{"formula": "InGaZnO4", "sg": "P2/m", "case": "vacancy of In, Ga and Zn ordered in rows, charge -1, spin 1, on the In site with 6 O at a mean 2.19 Å, about C2h symmetry", "xc": "PBEsol on HSE06 geometries", "remark": "this charge is never the stable one", "total spin population on the Ga atoms [electrons]": -0.01, "total spin population on the In atoms [electrons]": -0.02, "total spin population on the O atoms [electrons]": 1.90, "total spin population on the Zn atoms [electrons]": 0.13}
{"formula": "monoclinic Ga2O3", "case": "oxygen–gallium divacancy (VO–VGa), 0 charge state, total spin 1/2, 4-fold coordinated Ga site (mean Ga–O distance 1.84 Å) and 3-fold coordinated O site (mean O–Ga distance 1.91 Å), approximate point group Cs", "xc": "DD-PBE0 on HSE06 geometries", "total spin population on the Ga atoms [electrons]": -0.01, "total spin population on the O atoms [electrons]": 1.01}
{"formula": "diamond cubic Si", "case": "In–Ga complex (InSi–GaSi), q = -1, S = 1/2, approximately C_3v symmetry", "xc": "HSE", "total spin population on the Ga atoms [electrons]": 0.28, "total spin population on the In atoms [electrons]": 0.23, "total spin population on the Si atoms [electrons]": 0.49}
{"formula": "α-GaN", "case": "nitrogen–gallium divacancy (VN–VGa), q = -1, S = 1/2, approximately C1 symmetry", "xc": "PBEsol on HSE06 geometries", "total spin population on the Ga atoms [electrons]": 0.01, "total spin population on the N atoms [electrons]": 0.99}